Simulation summary

crystal  theory  net moment [μB/atom]
defect chalcopyrite Ga2HgS4  DFT (r2SCAN)  0.00